Simulation summary

compound & case & functional & remark & A_iso(²⁹Si) [MHz] & anisotropic ²⁹Si hyperfine constant b (A∥ = a + 2b) [MHz] \\
\hline
diamond cubic Si & Al-vacancy complex (AlSi–VSi), charge -2, spin 1/2, about C2h symmetry, nucleus: Si with 4 Si at 2.34 to 2.37 Å, 2.36 Å from the atom with the most spin, mean of 4 alike & PBEsol on HSE06 geometries & the isotropic part lacks core polarization & -3.75 & -2.60 \\